Computed values

| compound | case | method | remark | result |
|---|---|---|---|---|
| cubic Dy2O3 | Au replacing Dy, 24d site, 6-fold O coordination, mean distance 2.28 Å | HSE06 | - | distance between Au and its nearest neighbor O in the +2 charge state 2.02 Å; off-center distance of the Au dopant, charge state +2 0.07 Å; distance between Au and its nearest neighbor O in the 0 charge state 1.99 Å; off-center distance of the Au dopant, charge state 0 0.22 Å; distance between Au and its nearest neighbor O in the -2 charge state 2.01 Å; off-center distance of the Au dopant, charge state -2 1.15 Å |
| tetragonal perovskite BaTiO3 | Au replacing Ba | r2SCAN | the perfect host is probably unstable at 0 K | distance between Au and its nearest neighbor O in the +1 charge state 2.00 Å; off-center distance of the Au dopant, charge state +1 1.42 Å; distance between Au and its nearest neighbor O in the -1 charge state 2.59 Å; off-center distance of the Au dopant, charge state -1 0.28 Å |